Computed values

Crystal	Space group	System	Method	Remark	Result
K$_2$HgTiTe$_4$	I$\bar{4}$2m, tetragonal	(001) in-plane biaxial strain of -3%	PBE	-	strain normal to the (001) plane 1.638 %
RuO$_2$	I4$_1$/amd, tetragonal	-	PBEsol	-	density of states within about 0.2 eV of the Fermi level 0.673 states/eV per atom; energy relative to the rutile structure 210.9 meV/atom
PbSbO$_3$	Pm$\bar{3}$m, cubic	-	PBE	-	density of states within about 0.2 eV of the Fermi level 0.146 states/eV per atom
TiCoGe$_2$	P4/mmm, tetragonal	-	PBE	-	density of states within about 0.2 eV of the Fermi level 0.709 states/eV per atom; mean Fermi velocity 2.770 10⁵ m/s; largest spin moment on one atom 0.099 μB; spin polarisation near the Fermi level -10.24 %
MgCdZn$_2$O$_4$	P3m1, trigonal	-	MACE-MPA-0 (machine-learned potential)	without LO-TO splitting	top optical phonon 552 cm⁻¹
Hf$_3$VC$_4$	Pm$\bar{3}$m, cubic	-	SevenNet-0 (machine-learned potential)	-	lowest optical phonon at the zone centre (negative if imaginary) 114.5 cm⁻¹
Nb$_3$CN$_2$	Amm2, orthorhombic	-	PET-OMat-S (machine-learned potential)	-	lowest optical phonon at the zone centre (negative if imaginary) 192.1 cm⁻¹
CaSO$_4$	F$\bar{4}$3m, cubic	+1% [111] uniaxial strain	PET-MAD-S 1.6 (machine-learned potential)	-	energy relative to the unstrained cell 0.246 meV/atom; uniaxial stress, positive in tension 0.262 GPa